compound, symmetry, case, functional, remark, result
Zn4Te3O, No. 215, -, DFT (PBE), doubtful: it includes the strain energy of another functional's geometry, energy of mixing from ZnTe and ZnO in the F-43m structure 193.1 meV/atom
Ti3Mo3Al2, R32, -, EAM (force field), -, shear modulus (Hill average) 57.34 GPa; Young's modulus (Hill average) 152.0 GPa; elastic constant C11 208.9 GPa; elastic constant C12 95.23 GPa; elastic constant C13 121.8 GPa; elastic constant C33 218.3 GPa
ω-Ti, -, -, MEAM (force field), without LO-TO splitting, top optical phonon 254 cm-1
CdCN2, No. 166, -, DFT (PBEsol), doubtful, hole mass (harmonic mean over directions) 0.819 m_e
InAuPdCu, No. 156, at the lattice parameters of InAuPdSn, DFT (PBEsol), -, calculated band gap 0.00 eV
ZrTa2C3, P-3m1, -, DFT (PBEsol), -, resistivity from phonons at 300 K (in the basal plane) 17.61 μΩ cm; resistivity from phonons at 300 K (along c) 16.26 μΩ cm; electron-phonon coupling constant λ 0.582; electrons' mean free path at 300 K 6.063 nm
L10 NbIr, -, -, vdW-DF-cx, -, "resistivity times mean free path, ρλ (in the basal plane) 5.594 10⁻¹⁶ Ω m²; resistivity times mean free path, ρλ (along c) 6.077 10⁻¹⁶ Ω m²"
chalcopyrite LiAlTe2, -, -, DFT (r2SCAN), doubtful: it includes the strain energy of another functional's geometry, energy of formation -0.85 eV/atom